Simulation summary

According to MACE-MPA-0 (machine-learned potential), zinc-blende AlAs (F-43m) (-1.5% uniaxial strain along [111]) has a lowest zone-center optical phonon frequency (negative if imaginary) of 331.9 1/cm.
According to Stillinger-Weber (force field), Cd2HgS3 (Imm2) (-0.75% biaxial strain in the (001) plane) has a lowest zone-center optical phonon frequency (negative if imaginary) of 85.79 1/cm.
According to PBE, 2H-SiGe (under uniaxial strain of -4.5% in the [11-20] direction) has a lowest zone-center optical phonon frequency (negative if imaginary) of 70.06 1/cm.
At the PET-OMat-S (machine-learned potential) level, HfMoCN (P3m1) shows a lowest zone-center optical phonon frequency (negative if imaginary) of 151.4 1/cm.